Q: What does harmonic transition-state theory on rev-vdW-DF2 give for the bond scission of adsorbed BHCl2 that gives BHCl* and Cl* on molybdenum (321) (remark: this method missed its lab check on barriers)?
A: The log10 k_fwd (s⁻¹) at 200 °C is 12.3, the log10 k_fwd (s⁻¹) at 300 °C is 12.4, the log10 k_fwd (s⁻¹) at 400 °C is 12.5, the log10(k_rev/s⁻¹) at 300 °C, per site at unit coverages is 0.1 and the log10 of the fraction of gas-phase collisions with the surface that lead to reaction at 300 °C is 0.0.

Task: estimate the harmonic transition-state theory on rev-vdW-DF2 result for the reaction NHNH* → NHN* + H* on Ru(10-11) (remark: this method missed its lab check on barriers).
Answer: log10 k_fwd (s⁻¹) at 200 °C 4.5, log10 k_fwd (s⁻¹) at 300 °C 6.0, log10 k_fwd (s⁻¹) at 400 °C 7.2, log10(k_rev/s⁻¹) at 300 °C, per site at unit coverages 3.5 and log10 of the fraction of gas-phase collisions with the surface that lead to reaction at 300 °C 0.0